1. amorphous In-Zn oxide (In:Zn = 5:1), In atom (bonded to 6 O; 3.82 Å from the defect) (the lower in coupling of 2 such) at an O vacancy (charge 0; the missing O was bonded to 3 In; nearest metals In at 2.3 Å, In at 2.3 Å, In at 2.4 Å, In at 2.8 Å and In at 3.2 Å): HSE06 on r²SCAN geometries (remark: such values missed their lab check, which had only other elements; a learned potential made the glass) C_Q (e²qQ/h) of ¹¹⁵In -292 MHz
2. rutile germanium dioxide (P4_2/mnm), H(i)-N(O) associate, charge +1, Cs symmetry, local vibrational mode: the 2nd highest of 3, a bend or wag of H across its bond to O: DFT-r2SCAN fraction of the mode's kinetic energy localized on the defect's H atom 0.96, normalized kinetic energy distribution (KED) weight in the mode for a neighboring O atom 0.99 Å away from the defect's H 0.02, angle between the c axis and the displacement of the defect H atom 90 °
3. HZO (HfZrO4) (Pc), V(O)-Si(Hf) associate, on the O site with 2 Hf + 2 Zr neighbours at a mean 2.19 Å, net spin 1 μB at charge +1 and 0 μB at charge 0, in a metastable form at charge 0: DD-r²SCAN (remark: one charge is never the lowest (negative U); such values missed their lab check) Franck–Condon relaxation energy in charge state +1 after a vertical transition from charge state 0 0.92 eV, HR factor, q = +1, starting at the q = 0 geometry 23, effective vibrational quantum ħΩ at charge +1 along the generalized coordinate Q between charge states +1 and 0 32 meV, Franck–Condon relaxation energy in charge state 0 after a vertical transition from charge state +1 0.87 eV, HR factor, q = 0, starting at the q = +1 geometry 22, effective vibrational quantum ħΩ at charge 0 along the generalized coordinate Q between charge states +1 and 0 32 meV
4. a-Ga-Zn-O (cation ratio Ga:Zn = 2:1), O atom (bonded to 3 Ga; 3.32 Å from the defect) at interstitial H (charge -1; as H on metal; nearest metals Ga at 1.5 Å, Ga at 3.3 Å, Zn at 3.3 Å, Ga at 3.3 Å and Ga at 3.4 Å): LAK on r²SCAN geometries (remark: such values missed their lab check; a learned potential made the glass; usually not the lowest form at this charge; includes a lasting rearrangement of the glass) ¹⁷O quadrupolar coupling constant C_Q 4.71 MHz
5. monoclinic ZrO2 (P21/c), Ti on Zr's site next to a vacancy of O, charge 0, spin 1, on the O site with 3 Zr at a mean 2.09 Å, about C1 symmetry, nucleus: Zr with 6 O at 2.03 to 2.26 Å, 3.39 Å from the atom with the most spin: PBEsol on HSE06 geometries (remark: hardly checked against measurements for such a metal; the isotropic part is numerically unsure by about 3 MHz; the isotropic part lacks core polarization) isotropic component of the ⁹¹Zr hyperfine tensor -8.63 MHz
6. bare Ge(100), with buckled dimers (p(2×2)), C atom (in C2H5; bonded to 3 H and C) of reacted AlEt3 (split into C4H10Al (on Ge) and C2H5 (on Ge)), coverage 0.78 per nm²: r²SCAN ΔSCF on r²SCAN+rVV10 geometries (remark: its lab check passed, but had no case like this; other products may be lower) E_B(C 1s) (adsorbate-free surface E_vac = 0, calibrated to one experimental line) 289.26 eV
7. α-cristobalite SiO2(101) with a surface NH2 density of 4.9 nm⁻², etch step (*O)2Si(OH)2 + H2O(g) → (*O)Si(OH)3 + *OH (H2O breaking the Si-O back bond; once the site has reacted with 1 H2O), 1.63 nm² cell: rev-vdW-DF2//r²SCAN+rVV10 (remark: not checked against measurements; the surface is metastable, as it has a lower form) energy change on adsorption of the intact reactant (negative if bound) -0.48 eV, E_rxn (product minus isolated reactants) 0.13 eV, reaction energy from separated reactants to product at the most favorable site found -0.28 eV
8. 6-atom tin cluster supported on β-Si3N4(10-10) bearing 4.5 NH2 and 4.5 NH per square nanometre, unreacted with the surface: r²SCAN+rVV10 (remark: this method missed its lab check; the flat form isn't level) E(heaped or upright) − E(flat-lying) -1.42 eV
9. a-In-Zn-O (cation ratio In:Zn = 1:3), O atom (bonded to 2 In and 2 Zn at 1.93 to 2.44 Å), defect-free, quenched sample 6: DFT-r2SCAN (remark: such values missed their lab check; a learned potential made the glass) ¹⁷O quadrupolar coupling constant C_Q 3.58 MHz, EFG tensor asymmetry 0.59
10. a-InGaZnO4 surface at a coverage of 6.9 OH/nm², band of the skeletal bend at C bonded to three C and N (mixed with the skeletal bend at SiH2 bonded to N and O; the 3rd highest in wavenumber of 3 such; one mode per cell) at the reacting site before the step O-H* + O-SiH2(NHtBu)* → (O)2SiH2* + tBuNH2 (earlier: SiH2(NHtBu)2 binds at O-H and loses NHtBu as tBuNH2), 1.2 nm² cell: rev-vdW-DF2 (remark: such values missed their lab check in r2SCAN+rVV10; one small patch, and a learned potential made the glass) harmonic frequency 327 cm⁻¹
11. a free-standing (100) film of 6 cation layers cut from polar orthorhombic (Pca21) ZrO2, polar axis c, 1×2 cell, bare, doped with 2 Nd for Zr and 1 O vacancy per 51 Å² cell, dopants in the second cation layer: r²SCAN+rVV10 (remark: not checked against measurements) site-averaged neodymium effective coordination number 6.0, average bond length around neodymium 2.351 Å, average Bader effective charge of Nd 2.13 e, distance between the two closest Nd atoms 3.57 Å, separation of the closest Nd–V_O pair 2.01 Å, average bond vector change in regions remote from the dopants 0.03 Å
12. SiO2 on Si(001) under 1.5% biaxial compression, Si vacancy (charge -2; 2.1 Å into the Si from the interface; nearest its centre are Si at 1.4 Å, Si at 2.1 Å and Si at 2.1 Å) in a stack: PBEsol on HSE06 geometries (remark: atoms' shifts narrowly missed their lab check; one small model of the interface) defect-induced initial-state Si 2p core-level shift for one atom 1.4 Å from the defect center 0.05 eV, defect-induced Si 2p XPS binding energy shift in the initial-state approximation for an atom located 2.1 Å from the center of the defect, ranked 3rd of the 3 types there in descending order of value -1.21 eV, defect-induced Si 2p core-level binding energy shift (initial-state approximation, single atom at 2.1 Å from the defect centre, 2nd highest in value of 3 groups there) -1.04 eV, defect-induced Si 2p core-level binding energy shift (initial-state approximation, single atom at 2.1 Å from the defect centre, highest-valued of 3 groups there) -0.78 eV, defect-induced initial-state O 1s core-level shift for one atom 2.5 Å from the defect center -0.96 eV, defect-induced initial-state O 1s core-level shift for one atom 2.9 Å from the defect center -0.99 eV